Simulation summary

We ran GGA-PBE on AgGaSeS (P2<sub>1</sub>/c, #14) and found that its ΔE<sub>f</sub> is -0.4 eV atom⁻¹.